At the PBEsol (partly with r2SCAN force constants) + T-matrix and Boltzmann transport level, Co on Si's site in 3C-SiC [F-43m] (neutral, 1 unpaired electron, 1e20 defects/cm³) (remark: the same calculation in r2SCAN missed its lab check; leaves out scattering by the defect's spin or reorientation; rough, as its spin state depends on the k-points; rough, as an atom is too loosely held to be harmonic) shows a 200 K lattice thermal conductivity of 89.9 W m⁻¹ K⁻¹, a 400 K lattice thermal conductivity of 80.5 W m⁻¹ K⁻¹ and a 600 K lattice thermal conductivity of 66.0 W m⁻¹ K⁻¹.